First-principles data

EuPtH6 (#166)
functional: r2SCAN meta-GGA
real part of the dielectric constant at a wavelength of 633 nm: 4.7
imaginary part of the dielectric constant at a wavelength of 633 nm: 0.75

Ti5RuPd4 (P4/mmm)
functional: r2SCAN meta-GGA
real part of the dielectric constant at a wavelength of 633 nm: 0.95
imaginary part of the dielectric constant at a wavelength of 633 nm: 14

MnCu7 (#225)
functional: r2SCAN meta-GGA
real part of the dielectric constant at a wavelength of 633 nm: -9.4
imaginary part of the dielectric constant at a wavelength of 633 nm: 15

Hf2NiGe2 (#12)
functional: r2SCAN meta-GGA
real part of the dielectric constant at a wavelength of 633 nm: 6.7
imaginary part of the dielectric constant at a wavelength of 633 nm: 21

Sr2CuAg4Al5 (#38)
functional: r2SCAN meta-GGA
real part of the dielectric constant at a wavelength of 633 nm: -3.7
imaginary part of the dielectric constant at a wavelength of 633 nm: 25

SrPd5Sb3 (#63)
functional: r2SCAN meta-GGA
real part of the dielectric constant at a wavelength of 633 nm: -6.0
imaginary part of the dielectric constant at a wavelength of 633 nm: 14

Mg4Ru5P2 (#55)
functional: r2SCAN meta-GGA
real part of the dielectric constant at a wavelength of 633 nm: 2.9
imaginary part of the dielectric constant at a wavelength of 633 nm: 15

La3Mg4Cu4 (#71)
functional: r2SCAN meta-GGA
real part of the dielectric constant at a wavelength of 633 nm: -12
imaginary part of the dielectric constant at a wavelength of 633 nm: 19

Sr4InSnN2 (#38)
functional: r2SCAN+rVV10
real part of the dielectric constant at a wavelength of 633 nm: 6.4
imaginary part of the dielectric constant at a wavelength of 633 nm: 7.0

LaAgSn (P63/mmc)
functional: r2SCAN meta-GGA
real part of the dielectric constant at a wavelength of 633 nm: 1.3
imaginary part of the dielectric constant at a wavelength of 633 nm: 15

ZrInBi (#129)
functional: r2SCAN+rVV10
real part of the dielectric constant at a wavelength of 633 nm: -1.9
imaginary part of the dielectric constant at a wavelength of 633 nm: 34

Rh6BSb2 (#12)
functional: r2SCAN meta-GGA
real part of the dielectric constant at a wavelength of 633 nm: -6.3
imaginary part of the dielectric constant at a wavelength of 633 nm: 39

Sr5Ga2 (#72)
functional: r2SCAN meta-GGA
real part of the dielectric constant at a wavelength of 633 nm: -6.0
imaginary part of the dielectric constant at a wavelength of 633 nm: 17

La2NiPt (#11)
functional: r2SCAN meta-GGA
real part of the dielectric constant at a wavelength of 633 nm: -2.7
imaginary part of the dielectric constant at a wavelength of 633 nm: 20

Zr5Ir (#12)
functional: r2SCAN meta-GGA
real part of the dielectric constant at a wavelength of 633 nm: -2.7
imaginary part of the dielectric constant at a wavelength of 633 nm: 23

Ba2RhIr3Sn4 (P-4m2)
functional: r2SCAN meta-GGA
real part of the dielectric constant at a wavelength of 633 nm: -1.9
imaginary part of the dielectric constant at a wavelength of 633 nm: 16

CaYbZn4 (#44)
functional: r2SCAN meta-GGA
real part of the dielectric constant at a wavelength of 633 nm: -11
imaginary part of the dielectric constant at a wavelength of 633 nm: 19

Ga3Al2 (#43)
functional: r2SCAN meta-GGA
real part of the dielectric constant at a wavelength of 633 nm: -55
imaginary part of the dielectric constant at a wavelength of 633 nm: 24

CaCrC (P4/nmm)
functional: r2SCAN+rVV10
real part of the dielectric constant at a wavelength of 633 nm: 2.5
imaginary part of the dielectric constant at a wavelength of 633 nm: 11

Ba3Si4 (#71)
functional: r2SCAN meta-GGA
real part of the dielectric constant at a wavelength of 633 nm: 6.1
imaginary part of the dielectric constant at a wavelength of 633 nm: 6.8

MgMo2Ir3 (#123)
functional: r2SCAN meta-GGA
real part of the dielectric constant at a wavelength of 633 nm: 0.69
imaginary part of the dielectric constant at a wavelength of 633 nm: 35

Sr2MgPd4Si3 (#115)
functional: r2SCAN meta-GGA
real part of the dielectric constant at a wavelength of 633 nm: -8.8
imaginary part of the dielectric constant at a wavelength of 633 nm: 11

MgZn (#62)
functional: r2SCAN meta-GGA
real part of the dielectric constant at a wavelength of 633 nm: -28
imaginary part of the dielectric constant at a wavelength of 633 nm: 37

Ti3WC4 (#139)
functional: r2SCAN meta-GGA
real part of the dielectric constant at a wavelength of 633 nm: 6.4
imaginary part of the dielectric constant at a wavelength of 633 nm: 9.8